First-principles data

| Compound | Symmetry | Case | experimental value | Theory | Remark | Result |
|---|---|---|---|---|---|---|
| Mn2ZrTiO6 | R3 | -0.75% biaxial strain in the (0001) plane | - | LAK | - | theoretical band-gap energy 1.7 eV |
| Al₈WTa₂Ti | #44 | - | - | PBEsol | - | atomic volume 16 Å³ per atom |
| PdCo₂VSi₂ | #11 | - | - | SevenNet-l3i5 (machine-learned potential) | - | lowest Γ-point phonon frequency excluding acoustic modes (imaginary reported as negative) 102.2 cm⁻¹ |
| zirconium silicate | #65 | - | ZrSiO4 (phase not stated): bulk modulus 228 GPa | PBE | - | bulk modulus 231 GPa |
| InGa₂PBi₂ | #119 | - | - | PBEsol | - | atomic volume 29 Å³ per atom |
| Al₄CdMgO₈ | #216 | - | - | r2SCAN+rVV10 | doubtful: it includes the strain energy of another functional's geometry | enthalpy of formation -3.1 eV atom⁻¹ |
| hafnium oxide | #61 | at a pressure of 8 GPa | HfO2 (phase not stated) at ambient pressure: smallest direct gap 5.9 eV | PBE | - | theoretical minimum direct band gap 4.135 eV |
| PVO₄ | #65 | - | - | HSE06 | not the ground state; doubtful: the k-mesh, or the interpolation on it, may be too coarse | net magnetic moment μ 0.2 Bohr magnetons per atom |